Y diffusion along the Σ11 symmetric tilt grain boundary of fcc Rh with boundary plane (113) and tilt axis [1-10]
functional: r²SCAN
remark: this method missed its lab check
energy difference between substitutional Y and the most stable state of Y there: 0.12 eV
energy of the Y_Rh–V_Rh pair relative to the most stable Y state there: 0.00 eV